First-principles data

Within HSE06, Sn(In)–V(O) in InGaZnO₄ [P2/m] (cation-ordered cell, In site with 6 O neighbours (mean In–O 2.19 Å), O site with 1 Ga + 3 In neighbours (mean 2.15 Å), total moment 0 μB at q = +3 and 1 μB at q = +2, metastable configuration at q = +2) (remark: one charge is never the lowest (negative U); the pair isn't bound at some charges; one vibration describes it poorly; from an extrapolated curve; such values missed their lab check) is found to have a S (q = +2, from the q = +3 geometry) of 42.
Within DD-r2SCAN, P(Si) in beta-Si₃N₄ (total magnetic moment 1 μB for q = 0 and 0 μB for q = -1, metastable configuration at q = 0) (remark: one charge is never the lowest (negative U); it has rearranged away from the named sites; one vibration describes it poorly; such values missed their lab check) is found to have a S (q = 0, from the q = -1 geometry) of 33, a ħΩ (charge 0, 0/-1 configuration coordinate) of 68 meV, a S (q = -1, from the q = 0 geometry) of 58, a ħΩ (charge -1, 0/-1 configuration coordinate) of 46 meV and an emission FWHM at 0 K for hole capture in charge state -1 of 0.52 eV.
Within DD-r2SCAN, P(Si)–Hᵢ in 4H-SiC (at the k site of the Si sublattice, magnetization 0 μB (charge state +2) and 1 μB (charge state +1), metastable geometry in charge state +1) (remark: one charge is never the lowest (negative U); it has rearranged away from the named sites; the pair isn't bound at some charges; one vibration describes it poorly; from an extrapolated curve; such values missed their lab check) is found to have a S (q = +1, from the q = +2 geometry) of 17.
Interstitial Rh in alpha-Al2O3 [R-3c] (net spin 1 μB at charge 0 and 0 μB at charge -1) was studied in DD-r2SCAN (remark: one vibration describes it poorly; such values missed their lab check), where its S (q = 0, from the q = -1 geometry) equals 83, its ħΩ (charge 0, 0/-1 configuration coordinate) equals 23 meV, its S (q = -1, from the q = 0 geometry) equals 58, its ħΩ (charge -1, 0/-1 configuration coordinate) equals 29 meV, its luminescence band width at 0 K for capture of an electron by the defect with charge 0 equals 0.50 eV and its emission FWHM at 0 K for hole capture in charge state -1 equals 0.56 eV.
As(Hf) in m-HfO₂ (N↑ − N↓ equivalent to 0 μB at q = -3 and 1 μB at q = -4) was studied in HSE06 (remark: one charge is never the lowest (negative U); the same atoms are lower as another defect; a lower electronic state was found; it has rearranged away from the named sites; one vibration describes it poorly; such values missed their lab check), where its S (q = -3, from the q = -4 geometry) equals 100, its ħΩ (charge -3, -3/-4 configuration coordinate) equals 27 meV and its ħΩ (charge -4, -3/-4 configuration coordinate) equals 27 meV.
Br(O) in low quartz (SiO₂) (N↑ − N↓ equivalent to 0 μB at q = +1 and 1 μB at q = 0) was studied in HSE06 (remark: one vibration describes it poorly; from an extrapolated curve; such values missed their lab check), where its S (q = 0, from the q = +1 geometry) equals 83.
Within r2SCAN, N on Al's site in wurtzite AlN [P63mc] (net spin 1 μB at charge +3 and 0 μB at charge +2, in a metastable form at charge +2) (remark: one charge would lose its carrier to a band; one vibration describes it poorly; from an extrapolated curve; such values missed their lab check) is found to have a S (q = +3, from the q = +2 geometry) of 51.
Interstitial H in HfSiO4 [I41/amd] (net spin 0 μB at charge +1 and 1 μB at charge 0) was studied in HSE06 (remark: one charge is never the lowest (negative U); one vibration describes it poorly; such values missed their lab check), where its S (q = +1, from the q = 0 geometry) equals 49, its ħΩ (charge +1, +1/0 configuration coordinate) equals 95 meV, its ħΩ (charge 0, +1/0 configuration coordinate) equals 44 meV and its emission FWHM at 0 K for hole capture in charge state 0 equals 0.70 eV.
Within r2SCAN, S(O) in baddeleyite (ZrO₂) (3-fold Zr-coordinated O site, mean distance 2.09 Å, total magnetic moment 0 μB for q = +6 and 1 μB for q = +5, metastable configuration for q = +6) (remark: it has rearranged away from the named sites; one charge is never the lowest (negative U); an unsure charge correction; one vibration describes it poorly; from an extrapolated curve; such values missed their lab check) is found to have a S (q = +6, from the q = +5 geometry) of 60.
Nb on Si's site in diamond cubic Si [Fd-3m] (net spin 0 μB at charge +1 and 1 μB at charge 0) was studied in DD-r2SCAN (remark: one vibration describes it poorly; such values missed their lab check), where its S (q = +1, from the q = 0 geometry) equals 18, its ħΩ (charge +1, +1/0 configuration coordinate) equals 17 meV, its S (q = 0, from the q = +1 geometry) equals 25, its ħΩ (charge 0, +1/0 configuration coordinate) equals 14 meV and its luminescence band width at 0 K for capture of an electron by the defect with charge +1 equals 0.03 eV.
As on O's site in β-Ga2O3 [C2/m] (on the O site with 4 Ga neighbours at a mean 2.01 Å, net spin 1 μB at charge +4 and 0 μB at charge +3) was studied in DD-r2SCAN (remark: it has rearranged away from the named sites; one charge is never the lowest (negative U); an unsure charge correction; one vibration describes it poorly; such values missed their lab check), where its S (q = +4, from the q = +3 geometry) equals 53, its ħΩ (charge +4, +4/+3 configuration coordinate) equals 28 meV, its S (q = +3, from the q = +4 geometry) equals 58, its ħΩ (charge +3, +4/+3 configuration coordinate) equals 24 meV and its luminescence band width at 0 K for capture of an electron by the defect with charge +4 equals 0.43 eV.
Geᵢ in zinc-blende Si₀.₅Ge₀.₅ (ordered alloy, total magnetic moment 1 μB for q = +1 and 0 μB for q = 0, metastable configuration for q = +1) was studied in DD-r2SCAN (remark: one charge is never the lowest (negative U); the same atoms are lower as another defect; one vibration describes it poorly; such values missed their lab check), where its S (q = +1, from the q = 0 geometry) equals 31, its ħΩ (charge +1, +1/0 configuration coordinate) equals 10 meV, its S (q = 0, from the q = +1 geometry) equals 27, its ħΩ (charge 0, +1/0 configuration coordinate) equals 15 meV and its luminescence band width at 0 K for capture of an electron by the defect with charge +1 equals 0.12 eV.
Within HISS, Mn(La) in hexagonal La₂O₃ (N↑ − N↓ equivalent to 4 μB at q = 0 and 5 μB at q = -1) (remark: a lower electronic state was found; one vibration describes it poorly; such values missed their lab check) is found to have a S (q = 0, from the q = -1 geometry) of 51, a ħΩ (charge 0, 0/-1 configuration coordinate) of 37 meV, a S (q = -1, from the q = 0 geometry) of 99 and a ħΩ (charge -1, 0/-1 configuration coordinate) of 26 meV.
Within HSE06, F(N) in GaN (N↑ − N↓ equivalent to 0 μB at q = +2 and 1 μB at q = +1) (remark: one charge is never the lowest (negative U); one vibration describes it poorly; such values missed their lab check) is found to have a S (q = +2, from the q = +1 geometry) of 37, a ħΩ (charge +2, +2/+1 configuration coordinate) of 31 meV, a ħΩ (charge +1, +2/+1 configuration coordinate) of 27 meV and an emission FWHM at 0 K for hole capture in charge state +1 of 0.50 eV.
Within r2SCAN, Niᵢ in GaAs (total magnetic moment 1 μB for q = +1 and 0 μB for q = 0, metastable configuration at q = 0) (remark: one charge would lose its carrier to a band; one vibration describes it poorly; from an extrapolated curve; such values missed their lab check) is found to have a S (q = +1, from the q = 0 geometry) of 47.